Computed values

[HSE06] 4H-SiC, chlorine–vacancy defect pair (Cl_C–V_Si), 4H polytype, charge 0, spin 1/2, on the hexagonal site of C and the quasi-cubic site of Si, about C1 symmetry, nucleus: C with 4 Si at 1.88 to 1.90 Å, 2.91 Å from the atom with the most spin: principal ¹³C hyperfine coupling constant of smallest magnitude = 9.51 MHz, ¹³C hyperfine tensor eigenvalue with the second-largest absolute value = 9.57 MHz, largest-magnitude principal value of the ¹³C hyperfine tensor = 27.9 MHz, core-polarization contribution to the ¹³C isotropic hyperfine coupling constant = -6.50 MHz
[HSE06] α-Al2O3 [R-3c], interstitial C, charge +1, spin 1/2, about C1 symmetry, nucleus: C with 2 O at 1.37 to 1.45 Å and 1 Al at 1.86 Å, part of the defect and with the most spin (remark: this charge is never the stable one): principal ¹³C hyperfine coupling constant of smallest magnitude = 63.1 MHz, ¹³C hyperfine tensor eigenvalue with the second-largest absolute value = 68.9 MHz, largest-magnitude principal value of the ¹³C hyperfine tensor = 328 MHz, core-polarization contribution to the ¹³C isotropic hyperfine coupling constant = -97.8 MHz
[HSE06] low quartz (SiO2), aluminum–carbon defect pair (Al_Si–C_Si), charge +1, spin 1, about C1 symmetry, nucleus: C with 3 O at 1.25 to 1.29 Å, part of the defect, 2.52 Å from the atom with the most spin: principal ¹³C hyperfine coupling constant of smallest magnitude = -0.43 MHz, ¹³C hyperfine tensor eigenvalue with the second-largest absolute value = 0.74 MHz, largest-magnitude principal value of the ¹³C hyperfine tensor = -0.81 MHz, core-polarization contribution to the ¹³C isotropic hyperfine coupling constant = 0.03 MHz
[HSE06] diamond (C), substitutional fluorine (F_C), charge +2, spin 1/2, about C3v symmetry, nucleus: C with 1 F at 1.46 Å and 3 C at 1.51 Å, 2.93 Å from the atom with the most spin: principal ¹³C hyperfine coupling constant of smallest magnitude = 2.22 MHz, ¹³C hyperfine tensor eigenvalue with the second-largest absolute value = 2.22 MHz, largest-magnitude principal value of the ¹³C hyperfine tensor = 19.0 MHz, core-polarization contribution to the ¹³C isotropic hyperfine coupling constant = -6.33 MHz
[HSE06] diamond cubic Si [Fd-3m], C on Si's site next to interstitial C, charge -1, spin 1/2, about C2v symmetry, nucleus: C with 1 C at 1.44 Å and 2 Si at 1.85 Å, part of the defect, 1.44 Å from the atom with the most spin: principal ¹³C hyperfine coupling constant of smallest magnitude = -17.1 MHz, ¹³C hyperfine tensor eigenvalue with the second-largest absolute value = -22.5 MHz, largest-magnitude principal value of the ¹³C hyperfine tensor = -24.5 MHz, core-polarization contribution to the ¹³C isotropic hyperfine coupling constant = -1.33 MHz
[HSE06] beta-Ga2O3, oxygen-site carbon (C_O), charge +1, spin 1/2, on the O site with 3 Ga at a mean 1.87 Å, about Cs symmetry, nucleus: C with 1 O at 1.45 Å and 3 Ga at 1.97 to 2.27 Å, part of the defect and with the most spin (remark: this charge is never the stable one): principal ¹³C hyperfine coupling constant of smallest magnitude = 23.1 MHz, ¹³C hyperfine tensor eigenvalue with the second-largest absolute value = 27.9 MHz, largest-magnitude principal value of the ¹³C hyperfine tensor = 207 MHz, core-polarization contribution to the ¹³C isotropic hyperfine coupling constant = -68.4 MHz
[HSE06] MgO [Fm-3m], oxygen-site carbon (C_O), charge +1, spin 3/2, about Oh symmetry, nucleus: C with 6 Mg at 2.25 Å, part of the defect and with the most spin: principal ¹³C hyperfine coupling constant of smallest magnitude = 0.43 MHz, ¹³C hyperfine tensor eigenvalue with the second-largest absolute value = 0.43 MHz, largest-magnitude principal value of the ¹³C hyperfine tensor = 0.43 MHz, core-polarization contribution to the ¹³C isotropic hyperfine coupling constant = -84.5 MHz
[HSE06] monoclinic HfO2 [P21/c], C on O's site, charge -1, spin 1/2, on the O site with 4 Hf at a mean 2.20 Å, about C1 symmetry, nucleus: C with 4 Hf at 2.15 to 2.27 Å, part of the defect and with the most spin (remark: this charge is never the stable one): principal ¹³C hyperfine coupling constant of smallest magnitude = -35.1 MHz, ¹³C hyperfine tensor eigenvalue with the second-largest absolute value = -36.6 MHz, largest-magnitude principal value of the ¹³C hyperfine tensor = 140 MHz, core-polarization contribution to the ¹³C isotropic hyperfine coupling constant = -67.5 MHz